First-principles data

K2O (R-3m), on the lattice of Tl2O
functional: r²SCAN+D3(BJ)
nearest-neighbor distance averaged over all atoms: 2.461 angstrom
average distance from the K site to its 3 nearest neighbors: 2.461 angstrom